* dimerized Si(100) slab (2×1 reconstruction, one terminal H per dimer atom), band of the bend of CH bonded to two C (mixed with the C-C stretch of CH bonded to two C; the highest in wavenumber of 7 such; one mode per cell) at the reacting site after the step Si-H* + CoCp2 → Si-C5H5* + CoH(C5H5), in-plane cell area of 1.2 nm²: r2SCAN+rVV10 (remark: not checked against measurements; the product may have lower forms) infrared intensity (per cell, field normal to the surface) 0.1 km/mol
* OH-terminated α-cristobalite SiO2(101) with 4.9 single Si-OH groups per nm², band of the antisymmetric C-H stretch of CH3 bonded to In (4 modes per cell) at the reacting site after the step O-SiMe3* + InMe3 → O-InMe2* + SiMe4 (earlier: SiMe3(NMe2) binds at O-H and loses NMe2 as HNMe2), in-plane cell area of 1.6 nm²: r2SCAN+rVV10 (remark: not checked against measurements; the product may have lower forms) infrared intensity (per cell, field normal to the surface) 13 km/mol
* amorphous Si3N4 surface carrying 4.3 × 10¹⁴ NH2/cm² and 4.3 × 10¹⁴ NH/cm², band of the symmetric N-H stretch of NH2 bonded to Si (2 modes per cell) at the reacting site before the step N-H* + HfCl4 → N-HfCl3* + HCl, in-plane cell area of 1.2 nm²: r2SCAN+rVV10 (remark: not checked against measurements; one small patch, and a learned potential made the glass) infrared intensity (per cell, field normal to the surface) 4.8 km/mol
* adsorbate-free amorphous InGaZnO4, band of the symmetric C-H stretch of CH3 bonded to Ga (one mode per cell) at the reacting site before the step AlMe2* → AlMe* + Me* (earlier: AlMe3 monomer dissociates at its bond to Me), in-plane cell area of 1.2 nm²: rev-vdW-DF2 (remark: not checked against measurements; one small patch, and a learned potential made the glass) infrared intensity (per cell, field normal to the surface) 1.3 km/mol